First-principles data

2H-MoSe2 [No. 194], C incorporated on the Mo sublattice (CMo) by r2SCAN+rVV10 (remark: this charge state isn't settled) → distance from the C atom to its nearest neighbour, Se (charge 0) 1.94 Å, displacement of the C atom from the lattice site (charge 0) 1.27 Å
rock salt Al0.83Sc0.17N with In on 8.33% of the cation sites, stress-free, one quasi-random Al36Sc8In4N48 cell by r2SCAN+rVV10 → effective coordination number of N 5.8, mean bond length of N 2.080 Å
Ruddlesden-Popper phase Sr3Ti2O7, (001) film clamped to the lattice of LaNiO3, space group Ccce, the ideal Ruddlesden-Popper cell's axes a ≤ b, single domain at 0 K and fixed strain by PBEsol (remark: the same calculation in r2SCAN+rVV10 missed its lab check) → mean static permittivity 59.8, static permittivity normal to the film 37.1, static permittivity along a 71.1, static permittivity along b 71.1, static permittivity along c 37.1
gas-phase dissociation Nb(O)Me2 → Nb(O)Me + CH3 by PBE0-D3(BJ)//ωB97X-D3(BJ) (remark: not checked against measurements) → bond dissociation energy at 0 K 2.91 eV
gaseous TaF4(OSiMe3)⁺, doublet, rearranged, cation of: tetrafluoro(trimethylsiloxo)tantalum by ωB97X-D3(BJ) → shortest Ta-F distance 1.832 Å, Ta-O distance 1.852 Å
an extra Mo atom in hydrogenated amorphous silicon nitride (SiN:H) with 20% H, mean over cells' lowest sites by DD-PBE0 on r2SCAN geometries (remark: not checked against measurements; the glass is a bond-switching model; this method may prefer other sites) → transition level above valence band (+1/0) 3.44 eV
AlBr2 adsorbed on the Al/Sc-terminated Al3Sc(111) surface by rev-vdW-DF2 → shortest bond from adsorbate Al to surface Al 2.65 Å, shortest bond from adsorbate Al to surface Sc 2.96 Å, shortest bond from adsorbate Br to surface Sc 2.80 Å, longest Al-Br bond length within the adsorbate 2.42 Å
bare Ru(0001), F atom (bonded to Ta; F-Ta 1.88 Å) of intact adsorbed TaF5, coverage 0.99 per nm² by r2SCAN ΔSCF on r2SCAN+rVV10 geometries (remark: not checked against measurements; a charge-transfer final state, so the main line may lie higher) → core-level F 1s binding-energy shift (relative to F bonded to Ta in gaseous TaF5, 1.84 Å from its heavy neighbour, after adding the adsorbate-free surface's work function) -4.40 eV, final-state (screening) part of the F 1s shift (relative to F bonded to Ta in gaseous TaF5, 1.84 Å from its heavy neighbour, after adding the adsorbate-free surface's work function) -2.61 eV
amorphous SiO2 film surface with an areal OH density of 4.1/nm², reaction O-H* + SiMe3(OMe) → O-SiMe3* + MeOH (SiMe3(OMe) = methoxytrimethylsilane), in-plane cell area 1.45 nm², pressure of the gas 10 Pa by transition-state theory on ωB97M-V//r2SCAN+rVV10 (remark: not checked against measurements; one patch of a glass that a learned potential made; the slab has a lower form) → Arrhenius activation energy of desorption of the gaseous product (250 °C) 0.35 eV, log10 of the rate constant of desorption of the gaseous product in s⁻¹ (250 °C) 12.4
hexagonal close-packed Zn by r²SCAN (remark: not checked against measurements) → Fermi surface area summed over both spins 32.4 Å⁻², mean Fermi velocity 16.4 ×10⁵ m/s, density of states at the Fermi level 0.187 states/(eV atom)
single Mo adatom on the Mo(100) surface by transition-state theory on RPBE with PBEsol's prefactor (remark: the same calculation in r2SCAN+rVV10 missed its lab check on barriers; probably depends on the cell's size; the prefactor is assumed, and may be tenfold off) → rate per path of exchange with a surface atom (25 °C) 1.3e-14 s⁻¹, rate per path of exchange with a surface atom (100 °C) 2.6e-09 s⁻¹, rate per path of exchange with a surface atom (250 °C) 0.0029 s⁻¹, rate per path of exchange with a surface atom (400 °C) 6.5 s⁻¹
bare Co(0001), 3-hexyne adsorbed, 0.84 nm² cell by r2SCAN+rVV10 → molecular adsorption energy (negative if bound) -3.16 eV
yttrium and tantalum co-doped ZrO2, monoclinic P21/c polymorph, 12.5% and 12.5% of cation sites respectively, no applied stress, one SQS realization with cell contents Zr24Y4Ta4O64 by HSE06 (remark: not checked against measurements) → mean optical permittivity 4.49
a-Si3N4 slab terminated by NH2 (4.3 nm⁻²) and NH (4.3 nm⁻²), reaction MoOF4 → MoOF3* + F*, in-plane cell area 1.16 nm², pressure of the gas 10 Pa by transition-state theory on r2SCAN+rVV10 (remark: this method missed its lab check on sticking probabilities; an electron probably moves on adsorption; its edge-sharing tetrahedra may be unusually reactive; one patch of a glass that a learned potential made; other bonds change too; the product can fall back, so it assumes a further step that takes 1 s; the slab has a lower form; with estimated vibrations) → log10 of the net rate per site in s⁻¹, ignoring competing reactions (150 °C) 0.0, log10 of the net rate per site in s⁻¹, ignoring competing reactions (250 °C) 2.4, log10 of the net rate per site in s⁻¹, ignoring competing reactions (350 °C) 2.6, log10 of the net rate per site in s⁻¹, ignoring competing reactions (450 °C) 1.1
diffusion of the interstitial H along the Σ5 (210)[001] symmetric tilt grain boundary in diamond-cubic Si, charge state +1 by HSE06 (remark: not checked against measurements; no finite-size charge correction) → migration barrier (along [001]) 0.67 eV, migration barrier (along [1-20]) 0.77 eV, migration barrier in the easiest direction minus the bulk's 0.17 eV
wurtzite AlN with B on 8.33% of the cation sites, (0001) film at +1% biaxial strain, one quasi-random Al44B4N48 cell, uniform polarization reversal through the layered hexagonal structure by r2SCAN+rVV10 → volume per cation site (at the transition state) 18.61 Å³, c/a ratio (at the transition state) 1.454, calculated band gap (at the transition state) 4.06 eV
hydroxylated monoclinic ZrO2(-111) facet bearing 4.5 bridging OH groups per square nanometer, reaction C4H9O2* + H* → C4H10O2 at a full inhibitor layer of butanal (bound by butanal + H* → C4H9O*; 3.0 per nm²), supercell area of 1.33 nm² by transition-state theory on ωB97M-V//r2SCAN+rVV10 (remark: r2SCAN+rVV10 missed its lab check on layers' densities and losses; the reference surface relaxed to a lower form) → Arrhenius activation energy of the forward reaction (250 °C) 1.04 eV, log10 of the rate constant of the forward reaction in s⁻¹ (250 °C) 2.3, log10 of the reverse rate constant in s⁻¹ (250 °C) 10.7, Arrhenius activation energy of desorption of the gaseous product (250 °C) 1.82 eV, log10 of the rate constant of desorption of the gaseous product in s⁻¹ (250 °C) 1.2
Ti(C2H5)F3* → TiF3* + C2H5* reaction on aluminum-terminated γ-TiAl(110) by r2SCAN+rVV10//rev-vdW-DF2 (remark: the same calculation in rev-vdW-DF2 missed its lab check; the slab's lower magnetic state isn't used) → activation barrier from the adsorbed reactant 1.16 eV
Zn at the coincidence interface of Cu(111) with bcc Ta(110), one solute atom per 0.78 nm², matched at 14:10 surface cells, rotated by 10.2°, Ta strained by 3.1% and -2.7% by RPBE (remark: not checked against measurements; an idealized interface, with no sites tried inside the Ta) → segregation energy from a substitutional site in bulk Cu (negative if bound) (most stable site) -0.09 eV
amorphous Al2O3 with 7.2 OH per nm², trimethylgallium adsorbed on a full inhibitor layer of aniline (bound by aniline + OH* → C6H6N* + H2O; 4.5 per nm²), 1.11 nm² cell by HSE06-D3(BJ)//r2SCAN+rVV10 (remark: not checked against measurements; one patch of a glass that a learned potential made; the slab has a lower form) → molecular adsorption energy (negative if bound) -0.44 eV
bare, unpassivated (110) NiAl, surface Al atom (bonded to 6 Ni and 4 Al, and to As of the adsorbate; level with the adsorbate-free surface's top heavy atom; one of 2 alike) beside reacted AsH3 (split into AsH (on Al and Ni) and 2 × H (on Ni)), adsorbed at an areal density of 1.08/nm² by r2SCAN+rVV10 (remark: other products may be lower) → shortest bond length Al-Ni 2.43 Å, longest bond length Al-Ni 2.73 Å, shortest bond length Al-Al 2.88 Å, longest bond length Al-Al 2.94 Å, bond length Al-As (to the adsorbate) 2.49 Å
gas-phase ion-pair process e⁻ + TiF2(NH2) → TiF2⁺ + NH2⁻ + e⁻ by r2SCAN-D4//ωB97X-D3(BJ) (remark: not checked against measurements) → thermochemical threshold energy at 0 K 11.44 eV
amorphous phase of In-Ga-Zn-O with 2:1:2 cation stoichiometry, In atom (neighbours O at 2.06, 2.08, 2.13, 2.20 and 2.28 Å; nearest metal Zn at 3.10 Å; 2.53 Å from the defect) at interstitial H (charge +1; as a hydroxyl; nearest metals In at 2.5 Å, Zn at 2.7 Å, In at 2.8 Å, Ga at 2.9 Å and In at 3.1 Å) by r²SCAN (remark: such values missed their lab check, which had only other elements; a learned potential made the glass; the sign means little, as η is near 1) → quadrupole coupling C_Q of ¹¹⁵In 338 MHz, field-gradient asymmetry η 0.98
bcc Mo(110) / 4 atomic planes of bcc Ta(110) / bcc W(110) junction, bottom-up, ≤ 2.7% lattice strain, aligned close-packed directions by LAK + Landauer transport (remark: the same calculation in r2SCAN missed its lab check on sharp joins of pure metals; an idealized interface) → specific resistance 1.75 fΩ m², mean electron reflection probability (incident from the lower Mo) 68.5 %, mean electron reflection probability (incident from the upper W) 50.0 %, Landauer conductance per area 0.3392 ×10¹⁵ S/m²